[transition-state theory on rev-vdW-DF2//r²SCAN+rVV10 (no better than guessing on published processes)] bare (001)-oriented C54 TiSi2 compared to amorphous SiO2 having 4.1 OH sites per square nanometer, initial uptake of tricarbonyl(1,3-cyclohexadiene)ruthenium with no inhibitor, precursor partial pressure 10 Pa (remark: this method missed its lab check on sticking probabilities; first steps on ideal surfaces, not a film's selectivity; one patch of a glass that a learned potential made; the limits are for a further step that takes 1 s or no time; the slab has a lower form; this approach missed its lab check on selectivity; uptake on SiO2 may be too low; uptake on TiSi2(001) may be too high): lower limit of log10 of the uptake rate on TiSi2(001) over that on SiO2 (150 °C) = 5.1, lower limit of log10 of the uptake rate on TiSi2(001) over that on SiO2 (250 °C) = 5.2, lower limit of log10 of the uptake rate on TiSi2(001) over that on SiO2 (350 °C) = 5.3, upper limit of log10 of the uptake rate on TiSi2(001) over that on SiO2 (150 °C) = 14.5, upper limit of log10 of the uptake rate on TiSi2(001) over that on SiO2 (250 °C) = 14.6, upper limit of log10 of the uptake rate on TiSi2(001) over that on SiO2 (350 °C) = 12.9